First-principles data

polar orthorhombic (Pca21) ZrO2 with Se on 3.12% of the anion sites, stress-free, Zr32O62Se2 cell by DFT-LDA → orientationally averaged static dielectric constant, clamped cell 27.7, εaa(0) at fixed strain, a being the long axis 23.0, constant-strain static dielectric constant, b-axis component 27.6, static dielectric constant along the polar c axis at fixed strain 32.3
tetragonal (P42/nmc) Hf0.5Zr0.5O2 with Ga on 3.12% of the cation sites, Sc on 3.12% of the cation sites and compensating vacancies on 1.56% of the O sites, stress-free, one quasi-random Hf15Zr15GaScO63 cell by HSE06 hybrid DFT (remark: the same calculation in r2SCAN+rVV10 missed its lab check; the tetragonal cell is distorted, and is tetragonal only on average) → orientationally averaged static dielectric constant, clamped cell 34.4, lowest eigenvalue of the clamped static dielectric tensor 19.6, second-largest principal static permittivity at constant strain 36.9, ε_max^S (static, largest principal value) 46.6
P42/nmc tetragonal Hf0.5Zr0.5O2:(Y,H), Y on 6.25% of cation sites, H on 3.12% of anion sites, fully relaxed, single Hf15Zr15Y2O62H2 SQS by HSE06 hybrid DFT (remark: the same calculation in r2SCAN+rVV10 missed its lab check; functionals disagree widely) → orientationally averaged static dielectric constant, clamped cell 65.4, lowest eigenvalue of the clamped static dielectric tensor 19.7, second-largest principal static permittivity at constant strain 74.3, ε_max^S (static, largest principal value) 102.2
tetragonal P42/nmc HfO2 with La and V substituting 9.38% and 9.38% of the cations, respectively, fully relaxed, single Hf26La3V3O64 SQS by HSE06 hybrid DFT (remark: the same calculation in r2SCAN+rVV10 missed its lab check; the tetragonal cell is distorted, and is tetragonal only on average) → orientationally averaged static dielectric constant, clamped cell 31.8, lowest eigenvalue of the clamped static dielectric tensor 24.3, second-largest principal static permittivity at constant strain 33.2, ε_max^S (static, largest principal value) 38.0
perovskite-type CaTiO3 co-doped on the Ca sublattice with 1 Bi and 1 Li per 8 formula units, minimum-energy configuration among those sampled, fully optimized, Pm symmetry, a ≤ b ≤ c in pseudocubic notation, monodomain, clamped-cell response at 0 K by r2SCAN+rVV10 with PBEsol's Born charges and ε∞ (remark: this method missed its lab check; the perovskite cell's tilts and polarity may come from its cation order; the cell is polar, so this may be a frozen ferroelectric's response; r2SCAN+rVV10 overestimates undoped CaTiO3's permittivity) → Tr(ε_static)/3 125, εs along a 180, εb(0) 139, static dielectric tensor component εcc 56.0
rs-MgO (16-f.u. supercell, 4 Mg replaced with Zn), one quasi-random cell, stress-free, space group Fmm2, pseudocubic axes a ≤ b ≤ c, single domain at 0 K and fixed strain by DFT-LDA (remark: the same calculation in r2SCAN+rVV10 missed its lab check; r2SCAN+rVV10 misses the rise in permittivity seen in real (Be,Mg)O films) → Tr(ε_static)/3 11.9, εs along a 11.8, εb(0) 11.8, static dielectric tensor component εcc 11.9
perovskite-phase BaZrO3 with 2 gadolinium substituted for barium and 1 barium vacancy for every 8 formula units, putative ground state (lowest found), stress-free, Pmm2, pseudocubic a ≤ b ≤ c, single domain at 0 K, constant-strain (clamped) response by DFT-LDA (remark: the same calculation in r2SCAN+rVV10 missed its lab check) → Tr(ε_static)/3 29.7, εs along a 28.1, εb(0) 29.1, static dielectric tensor component εcc 31.9
(Na, Ta) co-substituted perovskite CaTiO3 (4 Na on Ca sites and 4 Ta on Ti sites per 8 formula units), constant-strain, single-domain values at 0 K for one stress-free quasirandom P1 structure, pseudocubic axes ordered a ≤ b ≤ c by GGA-PBEsol (remark: the same calculation in r2SCAN+rVV10 missed its lab check; the perovskite cell's tilts and polarity may come from its cation order; the cell is polar, so this may be a frozen ferroelectric's response; r2SCAN+rVV10 overestimates undoped CaTiO3's permittivity) → Tr(ε_static)/3 125, εs along a 160, εb(0) 126, static dielectric tensor component εcc 88.5